PET-OMAD-S (machine-learned potential) run on Cd4MgS3Te2 (space group No. 8) finished: volume = 28 Å³ per atom
MACE-MPA-0 (machine-learned potential) run on Pt2Pd12CdAg (space group I4/mmm) finished: volume = 16 Å³ per atom
DFT (PBEsol) run on Bi4AuAg3Cs8 (space group No. 12) finished: volume = 42 Å³ per atom
HSE06 hybrid DFT run on NaCl-type BaPo finished: volume = 46 Å³ per atom
DFT (PBEsol) run on VTiN (space group No. 14) finished: volume = 11 Å³ per atom
r2SCAN meta-GGA run on WZr4Ge3 (space group No. 140) finished: volume = 18 Å³ per atom
MACE-MPA-0 (machine-learned potential) run on Zn2Cd2S3Te (space group No. 156) finished: volume = 26 Å³ per atom
PET-OMat-S (machine-learned potential) run on RhPbBaGe2 (space group No. 42) finished: volume = 25 Å³ per atom